Simulation summary

Calculations on CH3CHNCH3 adsorbed on Si-terminated IrSi(011) (axes b < a < c) with r2SCAN+rVV10//rev-vdW-DF2 (remark: the same calculation in rev-vdW-DF2 missed its lab check on binding energies) yield a free energy of adsorption with harmonic vibrational contributions at 200 °C and 10 Pa of -0.64 eV, a free energy of adsorption with harmonic vibrational contributions at 300 °C and 10 Pa of -0.38 eV and a free energy of adsorption with harmonic vibrational contributions at 400 °C and 10 Pa of -0.13 eV. Calculations on SiF2I2 adsorbed on Si-terminated NiSi2(111) with r2SCAN+rVV10//rev-vdW-DF2 (remark: the same calculation in rev-vdW-DF2 missed its lab check on binding energies) yield a free energy of adsorption with harmonic vibrational contributions at 200 °C and 10 Pa of 0.81 eV, a free energy of adsorption with harmonic vibrational contributions at 300 °C and 10 Pa of 1.07 eV and a free energy of adsorption with harmonic vibrational contributions at 400 °C and 10 Pa of 1.33 eV. With rev-vdW-DF2, we obtain for CH2CNH adsorbed on Hf/N-terminated HfN(100) (remark: this method missed its lab check on binding energies) a free energy of adsorption with harmonic vibrational contributions at 200 °C and 10 Pa of -1.15 eV, a free energy of adsorption with harmonic vibrational contributions at 300 °C and 10 Pa of -0.87 eV and a free energy of adsorption with harmonic vibrational contributions at 400 °C and 10 Pa of -0.59 eV. With rev-vdW-DF2, we obtain for cyclo[C(CHCH3)CHCHCHCH] adsorbed on Ni-terminated δ-Ni2Si(100) (axes b < a < c) (remark: this method missed its lab check on binding energies) a free energy of adsorption with harmonic vibrational contributions at 200 °C and 10 Pa of -1.29 eV, a free energy of adsorption with harmonic vibrational contributions at 300 °C and 10 Pa of -0.99 eV and a free energy of adsorption with harmonic vibrational contributions at 400 °C and 10 Pa of -0.70 eV. Calculations on CH3F adsorbed on Al-terminated Al3Ta(110) with rev-vdW-DF2 (remark: this method missed its lab check on binding energies) yield a free energy of adsorption with harmonic vibrational contributions at 200 °C and 10 Pa of 0.76 eV, a free energy of adsorption with harmonic vibrational contributions at 300 °C and 10 Pa of 0.96 eV and a free energy of adsorption with harmonic vibrational contributions at 400 °C and 10 Pa of 1.15 eV. With r2SCAN+rVV10//rev-vdW-DF2, we obtain for WI4 adsorbed on Si-terminated tetragonal WSi2(112) (remark: the same calculation in rev-vdW-DF2 missed its lab check on binding energies; the surface itself rearranges; some starts fell apart, so it may be short-lived) a free energy of adsorption with harmonic vibrational contributions at 200 °C and 10 Pa of -2.31 eV, a free energy of adsorption with harmonic vibrational contributions at 300 °C and 10 Pa of -2.02 eV and a free energy of adsorption with harmonic vibrational contributions at 400 °C and 10 Pa of -1.73 eV. With rev-vdW-DF2, we obtain for SiH3I(ads) on NbSi2(10-12) with Si termination (remark: this method missed its lab check on binding energies; some starts fell apart, so it may be short-lived) a free energy of adsorption with harmonic vibrational contributions at 200 °C and 10 Pa of 0.65 eV, a free energy of adsorption with harmonic vibrational contributions at 300 °C and 10 Pa of 0.88 eV and a free energy of adsorption with harmonic vibrational contributions at 400 °C and 10 Pa of 1.10 eV. Calculations on CH3CN* on Co(0001) with r2SCAN+rVV10//rev-vdW-DF2 (remark: the same calculation in rev-vdW-DF2 missed its lab check on binding energies) yield a free energy of adsorption with harmonic vibrational contributions at 200 °C and 10 Pa of -0.71 eV, a free energy of adsorption with harmonic vibrational contributions at 300 °C and 10 Pa of -0.45 eV and a free energy of adsorption with harmonic vibrational contributions at 400 °C and 10 Pa of -0.20 eV. Calculations on SiHI3 on Si-terminated hexagonal MoSi2(10-11) with rev-vdW-DF2 (remark: this method missed its lab check on binding energies) yield a free energy of adsorption with harmonic vibrational contributions at 200 °C and 10 Pa of 0.65 eV, a free energy of adsorption with harmonic vibrational contributions at 300 °C and 10 Pa of 0.92 eV and a free energy of adsorption with harmonic vibrational contributions at 400 °C and 10 Pa of 1.18 eV. With rev-vdW-DF2, we obtain for CH3NCCH2 adsorbed on the (010) surface of ScSi with mixed Sc/Si termination (lattice parameters c < a < b) (remark: this method missed its lab check on binding energies) a free energy of adsorption with harmonic vibrational contributions at 200 °C and 10 Pa of -1.37 eV, a free energy of adsorption with harmonic vibrational contributions at 300 °C and 10 Pa of -1.09 eV and a free energy of adsorption with harmonic vibrational contributions at 400 °C and 10 Pa of -0.80 eV. Calculations on TiI4 adsorbed on Al-terminated γ-TiAl(110) with rev-vdW-DF2 (remark: this method missed its lab check on binding energies; an adsorbed state has a lower form, perhaps behind a barrier) yield a free energy of adsorption with harmonic vibrational contributions at 200 °C and 10 Pa of 0.32 eV, a free energy of adsorption with harmonic vibrational contributions at 300 °C and 10 Pa of 0.58 eV and a free energy of adsorption with harmonic vibrational contributions at 400 °C and 10 Pa of 0.84 eV. With r2SCAN+rVV10//rev-vdW-DF2, we obtain for C2H2* on Ni(111) (remark: the same calculation in rev-vdW-DF2 missed its lab check on binding energies) a free energy of adsorption with harmonic vibrational contributions at 200 °C and 10 Pa of -1.76 eV, a free energy of adsorption with harmonic vibrational contributions at 300 °C and 10 Pa of -1.51 eV and a free energy of adsorption with harmonic vibrational contributions at 400 °C and 10 Pa of -1.25 eV. With rev-vdW-DF2, we obtain for SiH3N(C(CH3)(NCH3))(CH3)/Ru(10-15) (remark: this method missed its lab check on binding energies) a free energy of adsorption with harmonic vibrational contributions at 200 °C and 10 Pa of -3.11 eV, a free energy of adsorption with harmonic vibrational contributions at 300 °C and 10 Pa of -2.77 eV and a free energy of adsorption with harmonic vibrational contributions at 400 °C and 10 Pa of -2.42 eV. With optB88-vdW//rev-vdW-DF2, we obtain for atomic Cl adsorbed on Si-terminated C49-TiSi2(021) (axes a < c < b) (remark: the same calculation in rev-vdW-DF2 missed its lab check on binding energies) a free energy of adsorption with harmonic vibrational contributions at 200 °C and 10 Pa of -2.70 eV, a free energy of adsorption with harmonic vibrational contributions at 300 °C and 10 Pa of -2.49 eV and a free energy of adsorption with harmonic vibrational contributions at 400 °C and 10 Pa of -2.29 eV. With RPBE//rev-vdW-DF2, we obtain for BHBr2 adsorbed on Mo(321) (remark: the same calculation in rev-vdW-DF2 missed its lab check on binding energies) a free energy of adsorption with harmonic vibrational contributions at 200 °C and 10 Pa of -0.57 eV, a free energy of adsorption with harmonic vibrational contributions at 300 °C and 10 Pa of -0.31 eV and a free energy of adsorption with harmonic vibrational contributions at 400 °C and 10 Pa of -0.06 eV. With rev-vdW-DF2, we obtain for NiCl2 adsorbed on Al/Ni-terminated NiAl(110) (remark: this method missed its lab check on binding energies) a free energy of adsorption with harmonic vibrational contributions at 200 °C and 10 Pa of -1.83 eV, a free energy of adsorption with harmonic vibrational contributions at 300 °C and 10 Pa of -1.58 eV and a free energy of adsorption with harmonic vibrational contributions at 400 °C and 10 Pa of -1.32 eV.